Computed values

Formula, Symmetry, Case, Theory, Remark, Result
CaAg2Ge, R-3m, -, HSE06, -, softest optical mode frequency at q = 0 (negative if unstable) -49.53 cm^-1
ordered Ga0.5Al0.5As, "P3m1, No. 156", under biaxial strain of +1% in the (0001) plane, GFN1-xTB (tight binding), -, V/N 23.1 A^3/atom
Zr8Fe3Ni, P422, -, HSE06, -, V/N 18.6 A^3/atom
ZrPd3, "I4/mmm, No. 139", at the lattice parameters of TaPd3, PBEsol, -, computed band gap Eg 0.00 eV
KRhTeSe, "R3m, No. 160", -, HSE06, -, V/N 25.4 A^3/atom
Ag3Zn, "P63/mmc, No. 194", -, PBEsol, -, phonon-induced electrical resistivity parallel to the basal plane at 300 K 5.247 μΩ cm; phonon-limited electrical resistivity ρc at 300 K 3.713 μΩ cm; EPC constant λ 0.271; electronic mean free path at T = 300 K 21.67 nm
GaF, "Imma, No. 74", -, rVV10, -, V/N 17.6 A^3/atom
ordered Mg0.5Zn0.5S, "Pmn21, No. 31", -, r2SCAN, -, formation energy -1.28 eV per atom
SrMgO4, "C2, No. 5", -, PBEsol, -, transverse elastic wave velocity in the polycrystal 3.095 km s⁻¹; Debye temperature derived from elastic moduli 450.1 K
HfTiN2, Pmma, on the lattice of HfMoN2, r2SCAN, -, average nearest-neighbour interatomic distance 2.212 Å; mean bond length between the Ti site and its 6 nearest neighbours 2.216 Å
MgZnO2, Pmmn, at 4 GPa, PBEsol, -, "softest optical mode frequency at q = 0 (negative if unstable) 136.6 cm^-1; orientation-averaged phonon thermal conductivity at 300 K 14.59 W/mK; isotopically pure lattice thermal conductivity κ_pure at 300 K, averaged over x, y and z 14.85 W/mK"
ordered Mg0.75Cd0.25S, "P-4m2, No. 115", -, PBE0-1/3, without LO-TO splitting, highest phonon wavenumber at q = 0 (without LO–TO splitting) 403 cm^-1
ordered SrZnGe0.5Sn0.5, "P-6m2, No. 187", -, MS2, -, mean density of states in a window of roughly ±0.2 eV centred on EF 0.287 states/eV per atom
Bi3SbSe2Te4, Pm, -, r²SCAN+D3(BJ), -, V/N 32.5 A^3/atom
Ga3AlN3P, R3m, -, r2SCAN, -, "softest optical mode frequency at q = 0 (negative if unstable) 156.3 cm^-1; orientation-averaged phonon thermal conductivity at 300 K 45.53 W/mK; κL perpendicular to c at 300 K 44.78 W/mK; c-axis lattice thermal conductivity at 300 K 47.03 W/mK; isotopically pure lattice thermal conductivity κ_pure at 300 K, averaged over x, y and z 47.05 W/mK"
WRu2VC4, "Pmm2, No. 25", -, SevenNet-l3i5 (machine-learned potential), -, softest optical mode frequency at q = 0 (negative if unstable) -53.68 cm^-1